Simulation summary

Task: estimate the DFT-r2SCAN result for Ge1 Hf1 Ru1 (Pnma, No. 62) (biaxial ε∥ = -1%, (100) plane).
Answer: length of lattice vector a 6.487 Å, b-axis length 4.095 Å, c-axis length 7.335 Å, density 12.01 g cm⁻³, average nearest-neighbor distance ⟨dNN⟩ 2.576 Å and shortest Ru–neighbor distance in the first coordination shell 2.455 Å

Task: estimate the DFT-r2SCAN result for Ba4NiAgO8 (Cmmm) (+1% uniaxial strain along [100]).
Answer: longest center-to-vertex distance in the Ba coordination polyhedron 2.914 Å and mean lateral strain ε_lat -0.267 %

Task: estimate the DFT-HSE06 result for Ga2Al4N5P (P3m1) (remark: doubtful: it includes the strain energy of another functional's geometry).
Answer: heat of formation -0.94 eV per atom

Q: What does DFT-r2SCAN give for NaSrHfNbO6 (F-43m)?
A: The length of lattice vector a is 8.063 Å, the density is 6.058 g cm⁻³, the average nearest-neighbor distance ⟨dNN⟩ is 2.160 Å, the shortest Sr–neighbor distance in the first coordination shell is 2.851 Å and the longest center-to-vertex distance in the Sr coordination polyhedron is 2.851 Å.

Q: What does DFT-HSE06 give for Bi2 O9 Si3 (P6₃/m, No. 176) (at 2 gigapascals)?
A: The computed minimum direct energy gap is 4.986 eV.

Task: estimate the SevenNet-l3i5 (machine-learned potential) result for Fe1 Mn4 Ni3 (Pmmm, No. 47).
Answer: heat of formation -0.04 eV per atom

Task: estimate the DFT-PBEsol result for I1 Ni1 O6 Rb1 (P312, No. 149) (at 3 gigapascals).
Answer: median energy of optical transitions 3.657 eV

Task: estimate the HSE06+BSE result for beta-TaNO (P21/c) (at 5 GPa).
Answer: RI at 589 nm (incl. excitons) 2.940

Task: estimate the r²SCAN+D3(BJ) result for Fe1 Mn1 Se2 (P4̄m2, No. 115) (under uniaxial strain of -1.5% in the [001] direction).
Answer: mean atomic volume 18.2 Å³ per atom

Q: What does MACE-MPA-0 (machine-learned potential) give for Mg2ZnCdSeTe3 (Pm)?
A: The GH is 14.37 GPa, the polycrystalline Young's modulus (Hill) is 38.25 GPa, the Poisson's ratio from the Hill-averaged bulk and shear moduli is 0.331, the polycrystalline P-wave velocity is 3.575 km/s, the speed of sound (shear waves, polycrystal) is 1.799 km/s and the Debye temperature derived from elastic moduli is 188.9 K.

Q: What does DFT-HSE06 give for C4 Ti1 V5 (P4/m, No. 83)?
A: The heat of formation is -0.49 eV per atom.

Q: What does N12 give for Ge3 Ti2 (C2/m, No. 12)?
A: The average DOS within approximately ±0.2 eV of the Fermi level is 0.465 states/eV per atom.